First-principles data

| Compound | Symmetry | Method | Remark | Mixing energy relative to SnWMoS<sub>6</sub> and SnWMoSe<sub>6</sub> in the Cm structure [meV per atom] |
|---|---|---|---|---|
| SnWMoSeS<sub>5</sub> | Cm | SOGGA | doubtful: it includes the strain energy of another functional's geometry | -1.938 |
| SnWMoSe<sub>5</sub>S | Cm | PET-OMat-S (machine-learned potential) | doubtful: it includes the strain energy of another functional's geometry | -10.06 |